Compound  Functional  Energy from the start [eV]
Si: silicon with 1 B and 2 Sb added, and 2 Si removed, structure b77e7e  Ours   (PBEsol)  -0.09